We ran DFT-PBE on Ga<sub>2</sub>AlAs<sub>3</sub> (space group P3m1) and found that its volume is 24 Å³/atom. When La<sub>3</sub>Sn<sub>4</sub> (space group Cmcm) is calculated with MACE-MPA-0 (machine-learned potential), the volume is 31 Å³/atom.